Calculated properties

With r2SCAN meta-GGA, we obtain for a (110)-oriented surface of Sc₂HfIn₃ in P4/mmm, tetragonal (4.5 Å thick) a density of states N(E) averaged over approximately E_F ± 0.2 eV of 1.165 states/eV per atom.
With vdW-DF-cx, we obtain for a (100)-oriented surface of Pt₈PdCu₂ in C2/m, monoclinic (13.4 Å thick) a density of states N(E) averaged over approximately E_F ± 0.2 eV of 1.387 states/eV per atom.
Calculations on the (001) surface of Au3In in Pmmn (5.1 Å film) with optB88-vdW yield a density of states N(E) averaged over approximately E_F ± 0.2 eV of 0.402 states/eV per atom.
With DFT-LDA, we obtain for Y₂GeAs in Cmcm, orthorhombic a density of states N(E) averaged over approximately E_F ± 0.2 eV of 0.355 states/eV per atom.
With DFT (PBEsol), we obtain for the (10-10) surface of Sc3Ir2In3 in P-62m (12.8 Å film) (remark: doubtful) a density of states N(E) averaged over approximately E_F ± 0.2 eV of 0.656 states/eV per atom.
With HSE06 hybrid DFT, we obtain for Zr₂MoB₆ in P6/mmm, hexagonal a density of states N(E) averaged over approximately E_F ± 0.2 eV of 0.225 states/eV per atom.
With LDA (VWN), we obtain for BaPd2Au in R-3m a density of states N(E) averaged over approximately E_F ± 0.2 eV of 0.385 states/eV per atom and an avg. Fermi velocity v_F of 7.459 10⁵ m/s.
Calculations on the (110) surface of Zr3AlN in Cmcm (12.8 Å film) with WC yield a density of states N(E) averaged over approximately E_F ± 0.2 eV of 0.777 states/eV per atom.
Calculations on a (112̄0)-oriented surface of Mn₂AuC in R3̄m, rhombohedral (8.6 Å thick) with HSE06 hybrid DFT yield a density of states N(E) averaged over approximately E_F ± 0.2 eV of 0.302 states/eV per atom, a DOS spin polarization near E_F of -14.44 % and a maximum spin magnetic moment on a single atom of 3.447 Bohr magnetons.
Calculations on a (101̄1)-oriented surface of Au₆Cu₇ in R3̄m, rhombohedral (8.4 Å thick) with DFT (PBEsol) yield a density of states N(E) averaged over approximately E_F ± 0.2 eV of 0.326 states/eV per atom.
With r2SCAN+SOC, we obtain for a (112̄0)-oriented surface of PdCuSn₂ in P3̄m1, trigonal (8.2 Å thick) a density of states N(E) averaged over approximately E_F ± 0.2 eV of 0.470 states/eV per atom.
With r2SCAN+SOC, we obtain for the (11-20) surface of HgSbAs in P3m1 (15.8 Å film) a density of states N(E) averaged over approximately E_F ± 0.2 eV of 0.127 states/eV per atom.